First-principles data

r²SCAN+rVV10 predicts that one Cu adatom on Cu(100) with substitutional Ga at x = 0.25 in the first atomic layer (remark: the added element's arrangement is assumed) has a distance to the closest Cu atom at the transition state for the easiest surface hop of 2.28 angstrom, a perpendicular height at the transition state for the most favourable hop, referenced to the clean surface's highest atom of 1.70 angstrom, a Bader partial charge at the lowest-barrier hop's transition state of 0.03 e and a magnitude of the adatom's Hirshfeld spin moment at the transition state of the lowest-barrier hop of 0.00 μB.